| crystal | space group | theory | C_abs/V of a small sphere in water (400–700 nm) [μm²/μm³] | C_abs/V of a small sphere in water (700–1350 nm) [μm²/μm³] |
|---|---|---|---|---|
| YZr₃Zn₄ | R-3m, No. 166 | DFT-r2SCAN | 15 | 4.7 |
| CaNiGe2 | Cmcm | DFT-r2SCAN | 19 | 9.0 |
| Ba₂Rh₄Si₅ | Cmcm, No. 63 | DFT-r2SCAN | 12 | 3.9 |
| Sc₄Ir₃Zn | I4/mmm, No. 139 | DFT-r2SCAN | 21 | 4.6 |